First-principles data

compound & symmetry & functional & shear modulus [GPa] & Young's modulus [GPa] \\
\hline
CeIrGeO & P4/nmm & DFT-r2SCAN & 60 & 149 \\
TmPd2Si & Pnma & DFT-r2SCAN & 56 & 148 \\
AgCu2AsS4 & I-42m & DFT-r2SCAN & 25 & 67 \\
MoReS$_6$Ta & P1 & r2SCAN+rVV10 & 38 & 93 \\
Ca$_4$Fe$_9$O$_{17}$ & P1 & r2SCAN+U & 58 & 153 \\
BeInLa$_3$S$_7$ & P6$_3$ & DFT-r2SCAN & 30 & 77 \\
C$_3$N$_4$Ti$_8$ & C2/m & DFT-r2SCAN & 182 & 441 \\
Ge$_2$Pt & Pnnm & DFT-PBEsol & 58 & 151 \\
Ca2CuO3 & Immm & DFT-r2SCAN & 71 & 179 \\
IrNiSr & Imma & r2SCAN+rVV10 & 49 & 131 \\
CoFe$_4$Si & P4/mmm & DFT-r2SCAN & 102 & 261 \\
Mg2Ge3O8 & P63mc & r2SCAN+rVV10 & 79 & 205 \\
CPdV$_2$ & P6$_3$/mmc & DFT-r2SCAN & 99 & 259 \\
MoAs & P-6m2 & r2SCAN+rVV10 & 121 & 302 \\
Gd$_5$Te$_7$ & C2/m & DFT-r2SCAN & 24 & 63 \\
Be$_2$GeP$_4$Sn & I$\bar{4}$ & r2SCAN+rVV10 & 62 & 150 \\